DFT results

[rev-vdW-DF2] MoCl5/Mo(111) (remark: some starts fell apart, so it may be short-lived): shortest bond from adsorbate Mo to surface Mo = 2.82 Å, shortest bond from adsorbate Cl to surface Mo = 2.35 Å, longest Mo-Cl bond length within the adsorbate = 2.62 Å
[rev-vdW-DF2] MoOCl2/β-Mo2N(001) (mixed Mo/N termination) (remark: some starts fell apart, so it may be short-lived): shortest bond from adsorbate Mo to surface Mo = 2.53 Å, shortest bond from adsorbate Cl to surface Mo = 2.44 Å, shortest bond from adsorbate O to surface Mo = 2.01 Å, longest Mo-Cl bond length within the adsorbate = 2.69 Å, Mo-O bond length within the adsorbate = 1.82 Å